{"compound": "tetragonal BeZnS₂", "space_group": "P4̄m2", "method": "GGA-PBE", "static dielectric constant κ": 8.5}
{"compound": "trigonal YSc₂F₉", "space_group": "P3̄m1", "method": "GGA-PBE", "static dielectric constant κ": 7.8}
{"compound": "trigonal B₆PN₅", "space_group": "P31m", "method": "GGA-PBEsol", "static dielectric constant κ": 7.7}
{"compound": "BaSrF4", "space_group": "P4/mmm", "method": "GGA-PBEsol", "static dielectric constant κ": 7.9}
{"compound": "trigonal PbAs₂O₆", "space_group": "P3̄1m", "method": "GGA-PBE", "static dielectric constant κ": 19.4}
{"compound": "ZnCdV2O7", "space_group": "C2", "method": "GGA-PBEsol", "static dielectric constant κ": 23.3}
{"compound": "monoclinic ordered CaBr₁.₅Cl₀.₅", "space_group": "Pm", "method": "GGA-PBEsol", "static dielectric constant κ": 7.5}
{"compound": "tetragonal Li₂AlGaC₂", "space_group": "P4̄m2", "method": "GGA-PBEsol", "remark": "doubtful", "static dielectric constant κ": 13.7}